Task: estimate the GGA-PBEsol result for LiAg3 [I4/mmm] (+1.5% biaxial strain in the (001) plane, other dimensions held).
Answer: near-Fermi-level density of states (DOS, window half-width ≈ 0.2 eV) 0.295 states/eV per atom, ⟨v$_{F}$⟩ 10.70 10⁵ m/s, total energy per atom referenced to zero strain 3.888 meV atom⁻¹ and mean in-plane stress (negative in compression) 2.472 GPa

Task: estimate the GGA-PBE result for Ge1 Si1 Sn1 [P3m1, No. 156] (under uniaxial strain of +2.4% in the [0001] direction, other dimensions fixed).
Answer: near-Fermi-level density of states (DOS, window half-width ≈ 0.2 eV) 0.054 states/eV per atom, total energy per atom referenced to zero strain 5.365 meV atom⁻¹ and axial stress under uniaxial loading (tensile positive) 2.721 GPa